Simulation summary

Formula & Case & Functional & Migration barrier (in all three dimensions) [eV] \\
\hline
ordered zinc-blende SiGe & interstitial chromium diffusion, q=+1, unpaired electrons: 5 & RPA+ on r2SCAN's orbitals & 0.61 \\